| Compound | Symmetry | Case | Method | Remark | Result |
|---|---|---|---|---|---|
| rhombohedral Sb2Te3 | R-3m, #166 | K atom occupying a Sb lattice site (KSb) | r2SCAN+rVV10 with HSE06 band edges | a further charge may be stable; this method missed its lab check | highest stable charge q 0.00 e; lowest stable defect charge state -2 e |
| gaseous ZrO2 | - | name: zirconium dioxide | G0W0@ωB97X-D3(BJ)//ωB97X-D3(BJ) | not checked against measurements | negative of the energy of occupied level 1 relative to vacuum, counted from the highest, degenerate levels grouped 9.1 eV; negative of the energy of occupied level 2 relative to vacuum, counted from the highest, degenerate levels grouped 9.9 eV; negative of the energy of occupied level 3 relative to vacuum, counted from the highest, degenerate levels grouped 10.4 eV; negative of the energy of occupied level 4 relative to vacuum, counted from the highest, degenerate levels grouped 10.9 eV; negative of the energy of occupied level 5 relative to vacuum, counted from the highest, degenerate levels grouped 11.0 eV; negative of the energy of occupied level 6 relative to vacuum, counted from the highest, degenerate levels grouped 11.5 eV |
| H_i defect in amorphous In-Si oxide, cation ratio In:Si = 14:1 | - | average over 3 sites with 1 In around the site | HSE06 hybrid DFT | a learned potential made the glass; probably too shallow; leaves out levels buried in the valence band | filled Kohn-Sham level of H relative to the conduction band minimum, charge -1 -1.46 eV |
| zincblende AlP | - | Mg interstitial defect (Mg_i), q = +2, without phonon-carrier scattering | PBEsol (partly with r2SCAN force constants) + T-matrix and Boltzmann transport | the same calculation in r2SCAN missed its lab check on dopants that give free carriers; the defect's scattering is probably a little low | lattice contribution to the thermal conductivity at room temperature with 1 × 10¹⁷ defects per cm³ 82.6 W/m-K; κL at room temperature with 1 × 10¹⁸ defects/cm³ 82.0 W/m-K; κph (T = 300 K, n_def = 1 × 10¹⁹ cm⁻³) 76.9 W/m-K; lattice heat conductivity for 1 × 10²⁰ defects per cubic centimetre at room temperature 54.1 W/m-K; lattice thermal conductivity at room temperature for a defect concentration of 1 × 10²¹ cm⁻³ 25.1 W/m-K |
| non-crystalline In-Ga oxide of metal composition In:Ga = 1:5 | - | Ga atom (neighbours O at 1.82, 1.87 and 1.87 Å; H at 1.53 Å; nearest metal Ga at 3.13 Å; 1.53 Å from the defect) at interstitial H (charge -1; as H on metal; nearest metals Ga at 1.5 Å, In at 2.2 Å, Ga at 2.7 Å, Ga at 3.1 Å and Ga at 3.2 Å) | HSE06 on r2SCAN geometries | such values missed their lab check; a learned potential made the glass; usually not the lowest form at this charge; the sign means little, as η is near 1 | C_Q (e²qQ/h) of ⁷¹Ga -20.6 MHz; electric-field-gradient (EFG) asymmetry η 0.93 |
| O diffusion along the Σ9 (111)/(-1-15)[1-10] asymmetric tilt grain boundary in fcc Cu | - | - | RPBE | the same calculation in r2SCAN missed its lab check | relative stability of substitutional O (energy above the lowest-energy O state there) 0.26 eV; ΔE(O_i) relative to the most stable O state there 0.00 eV |
| a-SiO2 surface at a coverage of 4.1 F nm⁻² | - | etch step (*O)2SiF2 + HF(g) → (*O)SiF3 + *OH (HF breaking the Si-O back bond; once the site has reacted with 1 HF), at the silicon atom that originally has 1.56 and 1.57 Å Si-F bonds and 1.60 and 1.60 Å Si-O bonds, losing the 1.60 Å bond, 1.45 nm² per cell | HSE06-D3(BJ)//r2SCAN+rVV10 | one edge is a state of the slab's back; one patch of a glass that a learned potential made; one site of one small amorphous model; the surface is metastable, as it has a lower form | calculated gap between the highest occupied and lowest unoccupied levels of the thin slab before reaction, including surface states 7.67 eV; highest occupied level of the slab relative to the vacuum level before reaction -9.83 eV; LUMO level of the slab before the etch step (E_vac = 0) -2.16 eV; calculated transition-state bandgap of the thin slab with surface states 7.69 eV; calculated E_gap (thin slab, incl. surface states, products adsorbed) 7.66 eV |
| hydroxylated (0001) surface of α-Al2O3 with OH coverages of 5.1 nm⁻² (terminal) and 5.1 nm⁻² (bridging) | - | Hf atom (in C9H24HfN3; bonded to 3 N, and to O of the surface) of the adsorbed product of the step O-H* + Hf(NEtMe)4 → O-Hf(NEtMe)3* + HNEtMe, adsorbed at a surface density of 0.73 × 10¹⁴ per cm² | HSE06 ΔSCF on r2SCAN+rVV10 geometries | not checked against measurements; the product may have lower forms; less sure for a transition metal in a compound | Hf 4f7/2 BE shift (ref. Hf bound to 4 N in gaseous TEMAH) -0.20 eV |
| the aqueous cleavage of the Si-O bond of SiF3-OZr(OH)3 (a cluster model of a silicate of Zr) by water | - | 3 further explicit waters, in pure water, associative path | r2SCAN-D4/SMD//B3LYP-D4 | this method missed its lab check; the metal has fewer neighbors than in many solids, so may react far more easily than its film; the metal may hold too few waters; forms with a further bridge, which can be much lower, were left out | overall free-energy barrier ΔG‡ (25 °C, largest climb from the reactants or any earlier minimum) 45.3 kJ/mol; log10 of the Eyring rate constant per bond (s⁻¹) in pure water at 25 °C 4.9 |
| (0001) surface of β-Si3N4 terminated by OH (6.0 nm⁻²) and NH (6.0 nm⁻²) | - | etch step (*N)2(*NH)Si(OH) + HF(g) + NH3(g) → (*N)2(*NH)SiF + H2O(g) + NH3(g) (HF replacing OH, with NH3 as the proton's relay), lateral cell size: 1.50 nm² | r2SCAN+rVV10 | this method missed its lab check on barriers; a higher saddle may lie on the way; a lower path may exist; a proton is already shared or passed in the adsorbed state; the saddle covers only a later part of the step; the surface is metastable, as it has a lower form | ΔE‡ relative to the adsorbed reactants 1.49 eV |
| amorphous In-Zn oxide (In:Zn = 1:2) | - | In atom (bonded to 3 O and 2 H; to 5 O without the defect; 1.86 Å from the defect) at an O vacancy with two H 4.1 and 4.2 Å away (charge 0; as two H on metals; the missing O was bonded to 4 In; the metals nearest to the vacant site are In at 2.3 Å, In at 2.6 Å, In at 2.6 Å, In at 2.8 Å and Zn at 3.0 Å) | HSE06 on r2SCAN geometries | such values missed their lab check, which had only other elements; a learned potential made the glass | ¹¹⁵In C_Q -199 MHz |
| barrier-top configuration for N diffusion into tetragonal WSi2(112) (Si-terminated) | - | 9.7 nitrogen atoms per square nanometre adsorbed (8 per cell), the most weakly bound one between its most stable site up to 2.15 Å deep and its most stable site 2.15 to 4.3 Å deep, the others staying on the surface | rev-vdW-DF2 | the layer reconstructs the surface, and other reconstructions may be lower | smaller of the two nitrogen normal-mode frequencies transverse to the reaction path with the host immobilized 484 cm^-1; larger of the two nitrogen normal-mode frequencies transverse to the reaction path with the host immobilized 841 cm^-1 |